Simulation summary

According to TASK on r2SCAN geometries, anatase TiO2 (I41/amd) with Si on 3.12% of the Ti sites (9.1×10²⁰ cm⁻³) (periodic array of neutral dopants, at the undoped r2SCAN lattice, no spin-orbit coupling) (remark: not checked against measurements) has a ratio of free-carrier concentration in the host bands to dopant concentration of 0.00. At the r2SCAN+rVV10 level, a C atom (in C4H10NSi; bonded to 2 H and Si, and to 3 Ti of the surface) of reacted SiMe2(NMe2)2 (split into C4H10NSi (on Ti), 2 × H (on Ti) and C2H6N (on Ti)) on bare Ti(0001) (coverage 0.84 per nm²) (remark: other products may be lower) shows a shortest C-H bond distance of 1.09 Å, a distance from C to its farthest bonded H neighbor of 1.12 Å, an interatomic distance between bonded C and Si atoms of 1.91 Å, a min. C-Ti bond length (to surface) of 2.27 Å, a longest C–Ti bond length to the surface of 2.57 Å and a height h above the top non-H atom of the adsorbate-free slab of 1.8 Å. According to r2SCAN + transition-state theory, O-vacancy defect in a-In-Ga-Zn-O of metal composition In:Ga:Zn = 1:1:4 (atomic) (156-atom sample no. 4) (remark: a learned potential made the glass; not checked against measurements; corrected for the glass's own relaxation) has a log10 of the diffusion pre-exponential factor D0 in cm²/s, charge state +2, 100 to 400 °C of -1.0. At the ωB97M-V/SMD//B3LYP-D4 level, Zn–Te bond scission in Zn(OH)(H₂O)₂-TeH, a molecular model of ZnTe, via acidic hydrolysis with H₃O⁺ in water (3 further explicit waters, etchant at 1 mol/L, hydrolysis) (remark: this method missed its lab check; the metal has fewer neighbors than in many solids, so may react far more easily than its film; the metal may hold too few waters; ωB97M-V's barriers on metals are below measured ones) shows a largest free energy barrier at 25 °C measured from the reactants or any preceding minimum of 40.4 kJ mol⁻¹ and a log10 of the reaction rate per bond in 1/s from the Eyring equation at 25 °C with 1 M etchant of 5.7. According to DFT-r2SCAN, a lithium-on-magnesium substitution (Li_Mg) in cubic MgZn₃Se₄ [P4̄3m] (an ordered alloy) has a Bader charge on Li for defect charge state q = -1 of 0.87 e. According to r2SCAN+rVV10, a neutral Ca atom on In's site in clean InN(0001)-(2×2) surface with In adatoms (1.30 nm² cell) (remark: includes a rearrangement of the surface; the polar slab has an unscreened field; the reference's carrier lies at the surface, so it depends on that one's depth) has a Bader charge of the Ca atom (in an adatom's place) of 1.23 e, a Bader charge of the Ca atom (in the top atomic layer (a site that bears an adatom)) of 1.49 e, a Bader charge of the Ca atom (in the top atomic layer (a threefold site)) of 1.50 e and a third-layer Ca Bader charge of 1.47 e. According to RPBE, Bi diffusion in bulk fcc Ir (remark: the same calculation in r2SCAN missed its lab check) has a Bi_Ir–V_Ir pair migration barrier of 2.54 eV. According to LAK on r2SCAN geometries, an O atom (bonded to 1 Ga and 3 Zn; 2.69 Å from the defect) at interstitial H (charge -1; as H on metal; nearest metals Zn at 1.6 Å, Zn at 2.0 Å, Zn at 2.4 Å, Ga at 2.5 Å and Ga at 2.9 Å) in amorphous gallium zinc oxide with an atomic Ga:Zn ratio of 1:2 (remark: such values missed their lab check; a learned potential made the glass; usually not the lowest form at this charge; includes a lasting rearrangement of the glass) has a ¹⁷O quadrupole coupling C_Q (eQV_zz/h) of -2.25 MHz. According to DFT-HSE06, a nitrogen-on-oxygen substitution (N_O) in α-Al₂O₃ [R3̄c] (net spin 1 μB at charge +4 and 0 μB at charge +3) (remark: it has rearranged away from the named sites; the same atoms are lower as another defect; an unsure charge correction; from an extrapolated curve; such values missed their lab check) has an E_rel (q = +4, from the q = +3 geometry) of 1.66 eV and a S (q = +4, from the q = +3 geometry) of 25. At the G0W0@ωB97X-D3(BJ)//ωB97X-D3(BJ) level, gaseous Hf(NEtMe)4 (name: tetrakis(ethylmethylamido)hafnium (TEMAH)) (remark: not checked against measurements) shows a binding energy of occupied level 7 counted down from the HOMO, degenerate levels counted once of 12.6 eV, a binding energy of occupied level 8 counted down from the HOMO, degenerate levels counted once of 12.8 eV, a binding energy of occupied level 9 counted down from the HOMO, degenerate levels counted once of 13.2 eV, a binding energy of occupied level 10 counted down from the HOMO, degenerate levels counted once of 13.7 eV, a binding energy of occupied level 11 counted down from the HOMO, degenerate levels counted once of 14.2 eV and a binding energy of occupied level 12 counted down from the HOMO, degenerate levels counted once of 14.4 eV. According to ωB97X-D3(BJ), gaseous WOClI3 has a permanent dipole moment of 0.79 D. At the r2SCAN+rVV10//rev-vdW-DF2 level, the reaction ZrCp2Cl2* → ZrCp2Cl* + Cl* on Si-terminated ZrSi2(021) (axes c < a < b) (remark: the same calculation in rev-vdW-DF2 missed its lab check; DFT didn't follow the whole path) shows a forward barrier Ea,fwd, referenced to the adsorbed reactant of 0.34 eV and an ETS relative to the gas-phase reactant of -0.76 eV. According to r2SCAN+rVV10, 6L WSe₂ stacked AbA CaC AbA CaC AbA BcB (sites lettered from the bottom, anions in capitals) (remark: not checked against measurements) has a fraction of the VBM state localized on layer 6 from the bottom of 7 %, a conduction band edge Ec at 0.56 of the Γ–K distance from the zone center, relative to the vacuum level on the upper side of -3.896 eV, a fraction of the CBM probability density in layer 1 from the bottom of 6 %, a fraction of the CBM probability density in layer 2 from the bottom of 22 %, a fraction of the CBM probability density in layer 3 from the bottom of 26 % and a fraction of the CBM probability density in layer 4 from the bottom of 30 %. At the DFT-PBEsol level, the band of the O-H stretch of OH bonded to Si (5 modes per cell) at the reacting site before the step O-H* + MoO2Cl2 → O-MoO2Cl* + HCl on OH-terminated Si(111) (one OH per surface Si atom) (1.2 nm² cell) (remark: an idealized termination) shows a mean internuclear distance r of the bonds taking part in the stretch of 0.975 Å. At the DD-PBE0 on HSE06 geometries level, the strontium-tantalum pair (Sr_Hf–Ta_Hf) in polar orthorhombic HfO₂ [Pca2₁] (charge 0, spin 1/2, about C1 symmetry, nucleus: Hf with 7 O at 2.03 to 2.27 Å, 4.0 Å from the atom with the most spin) (remark: this charge is never the stable one; the electron may be partly the host's own; the isotropic part lacks core polarization) shows a ¹⁷⁷Hf isotropic hyperfine parameter a_iso of 16.1 MHz and a dipolar ¹⁷⁷Hf hyperfine coupling constant T (A∥ = a_iso + 2T) of 4.77 MHz. At the LAK on r2SCAN geometries level, an H atom (neighbours Ga at 1.67 Å (which has 4 O), In at 2.07 Å (5 O); nearest O at 2.36 and 2.39 Å) at an O vacancy holding one H (charge -1; as H on metal; the missing O was bonded to 3 In and 1 Ga; nearest metals In at 1.9 Å, Ga at 2.1 Å, In at 2.1 Å, In at 2.6 Å and In at 3.3 Å) in amorphous indium gallium oxide with an atomic In:Ga ratio of 2:1 (remark: such values missed their lab check, which had only other elements; a learned potential made the glass; the structure isn't a minimum in HSE06; it may ionize in a larger cell; metals trap two of the electrons, and in HSE06 such forms are almost never as stable as charge +1) shows a ²H C_Q of 0.054 MHz and an electric-field-gradient (EFG) asymmetry η of 0.54.